formula & symmetry & case & functional & remark & result \\
\hline
Li2HgSiS2Se2 & Ama2 & - & GGA-PBEsol & - & directionally averaged hole effective mass (harmonic mean) 0.462 mₑ; energy per atom referenced to the Fmm2 atomic arrangement 9.747 meV per atom \\
C$_8$H$_{10}$N$_2$ & No. 14 & at 2 GPa & HSE06+D3(BJ) & doubtful & CBM effective mass 1.51 mₑ \\
tungsten dioxide & No. 15 & - & r2SCAN+D3(BJ) & - & average of the 4 shortest interatomic distances from the W site 2.000 angstrom \\
Ba1 Sn2 Te3 & No. 164 & - & HLE17 & - & directionally averaged hole effective mass (harmonic mean) 0.329 mₑ \\
C$_6$H$_4$ClNO$_2$ & No. 1 & - & HSE06+D3(BJ) & - & calculated direct band gap 4.633 eV \\
Cu1 Pt3 Rh1 & No. 107 & - & r²SCAN & - & formation energy -0.01 eV per atom \\
CdZn2SeTe2 & P3m1 & +0.75% uniaxial strain along [11-20] & TPSSh & - & calculated direct band gap 0.890 eV \\
LiNaPb2Cl6 & R3 & R3 order with 12% unlike pairs & GGA-PBEsol & - & formation energy -1.42 eV per atom \\
SnSO3 & P21/m & - & GGA-PBEsol & - & calculated direct band gap 2.736 eV \\
Se4 Sr2 V1 & No. 139 & - & HSE & - & net spin moment 0.14 μ_B/atom \\
Mn1 Se5 Ta1 & No. 11 & -0.75% uniaxial strain along [010] & EV93 & not the ground state & average DOS within approximately ±0.4 eV of the Fermi level 0.303 states/eV per atom; degree of spin polarisation around E$_F$ 57.22 %; highest spin magnetic moment among all atomic sites 3.579 Bohr magnetons \\
Ag1 Cu3 Hf4 Mg4 Zn4 & No. 215 & - & r²SCAN & - & cell parameter a 6.435 angstrom; ρ$_{calc}$ 8.546 g/cm³; average nearest-neighbour interatomic distance 2.757 angstrom \\
Ag2SnSiTe4 & P1 & +4.5% uniaxial strain along [010], other dimensions held & r2SCANh & - & calculated direct band gap 0.912 eV \\
Cs2 Hg1 Se2 & No. 12 & -1.2% biaxial strain in the (001) plane & WC & - & CBM effective mass 0.36 mₑ \\
Be1 Cu1 Ga1 Se3 & No. 9 & -0.5% biaxial strain in the (001) plane & GLLB-SC & - & directionally averaged hole effective mass (harmonic mean) 0.415 mₑ \\
Al1 Co1 Pb1 & No. 62 & - & PET-OMat-S (machine-learned potential) & - & bulk elastic modulus 84 GPa \\
ScAuPd4 & F-43m & on the lattice of ErAuPd4 & r²SCAN & - & polycrystalline Poisson's ratio ν (Hill average) 0.328; speed of sound (longitudinal, polycrystalline) 4.252 km/s; S-wave velocity of the polycrystalline material 2.149 km/s; Debye characteristic temperature from elastic data 277.5 K \\
Mg1 Pb1 Se1 Te1 & No. 10 & - & PET-OMat-S (machine-learned potential) & - & bulk elastic modulus 46 GPa \\
alpha-stannous oxide & No. 129 & +2.4% uniaxial strain along [110], other dimensions held & rVV10 & - & strain energy per atom 5.129 meV per atom; uniaxial stress σ (positive in tension) 3.587 GPa \\
Pt1 S1 Si1 & No. 29 & - & MACE-MPA-0 (machine-learned potential) & - & formation energy -0.66 eV per atom \\
Cu1 Hf1 Sn1 & No. 194 & - & r²SCAN & - & cell parameter a 4.452 angstrom; lattice parameter c 6.337 angstrom; ρ$_{calc}$ 11.01 g/cm³; average nearest-neighbour interatomic distance 2.720 angstrom \\
CoNi4Pd3 & Cmmm & - & r²SCAN & - & net spin moment 0.78 μ_B/atom \\
La2MnZnAs2S2 & P-4m2 & +1% biaxial strain in the (100) plane & HSE & - & net spin moment 0.00 μ_B/atom \\
Ba1 Ga2 Ge1 O6 & No. 146 & R3 order with 33% unlike pairs & TM & doubtful: it includes the strain energy of another functional's geometry & formation energy -2.09 eV per atom \\